1. In₃Al₃AsN₄Sb [Cm]: GGA-PBEsol heat of formation -0.31 eV atom⁻¹
2. In4GeS3 [I4/mmm]: PET-OMat-S (machine-learned potential) (remark: without LO-TO splitting) ω_max(Γ) 197 cm^-1
3. barium thioaluminate (BaAl₂S₄) [Cccm]: r²SCAN computed bandgap 4.16 eV; vs lab value: BaAl2S4 (cubic, Pa-3): band gap = 4.1 eV
4. CoAl₅ [P4/mmm]: GGA-PBEsol ρλ perpendicular to the c-axis 8.702 10⁻¹⁶ Ω m², bulk resistivity × MFP, c direction 12.38 10⁻¹⁶ Ω m², Poisson's ratio from the Hill-averaged bulk and shear moduli 0.287, polycrystalline longitudinal sound velocity 6.813 km s⁻¹, isotropic aggregate VS 3.725 km s⁻¹, ΘD (elastic) 506.3 K
5. CaAl₂SeTe₃ [P1]: DFT-LDA (remark: doubtful: it includes the strain energy of another functional's geometry) heat of formation -0.82 eV atom⁻¹
6. InAl2GaAsSb3 [Pm]: HSE heat of formation -0.30 eV atom⁻¹
7. CuHg₂AlS₄ [I4̄]: r²SCAN crystallographic density Dx 5.891 g/cc, mean nearest-neighbor separation 2.349 angstrom, lattice parameter a 5.652 angstrom, unit-cell parameter c 10.94 angstrom, mean bond length between the Al site and its 4 nearest neighbours 2.267 angstrom
8. ZnGeO3 [Amm2], +2.4% uniaxial strain along [010], other dimensions held: r²SCAN+D3(BJ)-ATM total energy per atom referenced to zero strain 6.464 meV/atom, stress along the uniaxial loading direction (positive for tension) 6.064 GPa
9. ScAgGa [P-6m2], -0.75% uniaxial strain along [1-100]: DFT-LDA electronic density of states near the Fermi level (within about 0.2 eV) 0.720 states/eV per atom, Fermi-surface average of vF 4.294 10⁵ m/s, total energy per atom referenced to zero strain 0.534 meV/atom, stress along the uniaxial loading direction (positive for tension) -1.326 GPa
10. Co₄Pt₂Ni₂Al₃Si [Fmm2]: PET-OMat-S (machine-learned potential) isotropic aggregate VS 1.741 km s⁻¹, ΘD (elastic) 243.6 K
11. Ca6Mg2O [Fm-3m]: PET-OMAD-S (machine-learned potential) polycrystalline shear modulus in the Voigt-Reuss-Hill approximation 12.48 GPa, VRH-averaged elastic modulus E 32.52 GPa, elastic tensor component C11 34.10 GPa, elastic tensor component C12 24.13 GPa, elastic tensor component C44 22.67 GPa, Poisson's ratio from the Hill-averaged bulk and shear moduli 0.303
12. Ti₂NbC₂Si [P6₃mc]: GGA-PBEsol electronic density of states near the Fermi level (within about 0.4 eV) 0.311 states/eV per atom, polycrystalline shear modulus in the Voigt-Reuss-Hill approximation 130.6 GPa, VRH-averaged elastic modulus E 325.7 GPa, elastic tensor component C11 351.4 GPa, elastic tensor component C12 130.3 GPa, elastic tensor component C13 149.1 GPa